Computed values

Ga3AlNBi3 (Pmm2) by vdW-DF3-opt1 -> electronic density of states near the Fermi level (within about 0.2 eV) 0.479 states/eV per atom
Pd-Au compound PdAu2 (C2/m) by DFT-r2SCAN -> electronic density of states near the Fermi level (within about 0.2 eV) 0.330 states/eV per atom
Ru-Ni-Al compound Ru2NiAl2 (I4mm), +2.4% uniaxial strain along [001] by WC -> electronic density of states near the Fermi level (within about 0.2 eV) 1.137 states/eV per atom
Ta2AlC MAX phase (P63/mmc) by optB86b-vdW -> electronic density of states near the Fermi level (within about 0.2 eV) 0.346 states/eV per atom
Fe-Co-Zn compound FeCoZn (P3m1) by DFT-PBEsol -> electronic density of states near the Fermi level (within about 0.2 eV) 0.972 states/eV per atom, spin polarization ratio near the Fermi energy -56.58 %, maximum atom-resolved spin moment 2.501 μB
Pt-Ni compound PtNi7 (P-6m2) by DFT-HSE06 -> electronic density of states near the Fermi level (within about 0.2 eV) 0.407 states/eV per atom, spin polarization ratio near the Fermi energy -50.13 %, maximum atom-resolved spin moment 0.927 μB
Ag-Au-In compound Ag2AuIn4 (C2/m) by DFT (LDA) -> electronic density of states near the Fermi level (within about 0.2 eV) 0.377 states/eV per atom
gadolinium nickel gallium germanide (GdNiGa4Ge2) (R-3m) by DFT-PBEsol -> electronic density of states near the Fermi level (within about 0.2 eV) 0.221 states/eV per atom, spin polarization ratio near the Fermi energy 8.03 %, maximum atom-resolved spin moment 6.765 μB
CoNi4 (I4/m) by HISS -> electronic density of states near the Fermi level (within about 0.2 eV) 0.252 states/eV per atom, spin polarization ratio near the Fermi energy -22.92 %, maximum atom-resolved spin moment 2.224 μB
BaIrPtO6 (P312), +0.5% biaxial strain in the (0001) plane by DFT-PBEsol -> electronic density of states near the Fermi level (within about 0.2 eV) 0.715 states/eV per atom, spin polarization ratio near the Fermi energy 9.56 %, maximum atom-resolved spin moment 0.662 μB
Ni3Pd (I4/mmm) by DFT-HSE06 (remark: doubtful: the run may have ended in a false, metastable or unconverged electronic or spin state) -> electronic density of states near the Fermi level (within about 0.2 eV) 0.392 states/eV per atom, spin polarization ratio near the Fermi energy -44.46 %, maximum atom-resolved spin moment 1.062 μB
Co-Pt-Pd compound Co3Pt2Pd5 (P4/mmm) by DFT-PBEsol -> electronic density of states near the Fermi level (within about 0.2 eV) 1.063 states/eV per atom, spin polarization ratio near the Fermi energy -51.56 %, maximum atom-resolved spin moment 2.015 μB
Pt-Ag compound PtAg3 (Pm-3m) by DFT-PBEsol (remark: doubtful) -> electronic density of states near the Fermi level (within about 0.2 eV) 0.296 states/eV per atom
La-Pd-Ag compound La2Pd2Ag (Cmmm), -3% biaxial strain in the (001) plane by vdW-DF-cx -> electronic density of states near the Fermi level (within about 0.2 eV) 0.693 states/eV per atom
Gd2SbO2 (I4/mmm) by PBEsol+SOC -> electronic density of states near the Fermi level (within about 0.2 eV) 0.151 states/eV per atom, maximum atom-resolved spin moment 6.728 μB, largest magnitude of the atomic orbital moment μL 0.025 μB
As2Se5 (C2/m) by rev-vdW-DF2 -> electronic density of states near the Fermi level (within about 0.2 eV) 0.066 states/eV per atom
Cu2ZnSi2 (C2/m), on the lattice of Ag2ZnSi2 by revTPSS -> electronic density of states near the Fermi level (within about 0.2 eV) 0.429 states/eV per atom
Co-Ag-Al compound Co2Ag3Al2 (C2/m), -2.4% biaxial strain in the (001) plane by DFT-r2SCAN -> electronic density of states near the Fermi level (within about 0.2 eV) 0.549 states/eV per atom, E_strain 6.234 meV/atom, mean biaxial stress (tension positive) -3.039 GPa
α-Ta2C (P-3m1), +3% biaxial strain in the (11-20) plane by DFT-r2SCAN -> electronic density of states near the Fermi level (within about 0.2 eV) 0.213 states/eV per atom, E_strain 40.19 meV/atom, mean biaxial stress (tension positive) 14.94 GPa
Mn-Fe compound Mn5Fe (Cm), +1.6% biaxial strain in the (100) plane, other dimensions held by r²SCAN+rVV10 -> electronic density of states near the Fermi level (within about 0.2 eV) 1.220 states/eV per atom
lutetium bismuth oxide (LuBiO2) (R-3m) by DFT-PBEsol -> electronic density of states near the Fermi level (within about 0.2 eV) 0.129 states/eV per atom
Sc-Pt-Ag compound ScPtAg2 (P4/mmm) by DFT-PBEsol -> electronic density of states near the Fermi level (within about 0.2 eV) 0.656 states/eV per atom, mean carrier speed at the Fermi energy 4.445 10⁵ m/s, Voigt–Reuss–Hill shear modulus 28.10 GPa, Hill-averaged Young's modulus 78.83 GPa, elastic tensor component C11 174.8 GPa, elastic tensor component C12 139.4 GPa
Ta-Ag compound Ta3Ag2 (I4/mmm), on the lattice of Ta3Cu2 by DFT-HSE06 -> electronic density of states near the Fermi level (within about 0.2 eV) 0.424 states/eV per atom
Sc-Ag-Zn-In compound Sc4AgZn2In (R-3m) by SOGGA -> electronic density of states near the Fermi level (within about 0.2 eV) 0.858 states/eV per atom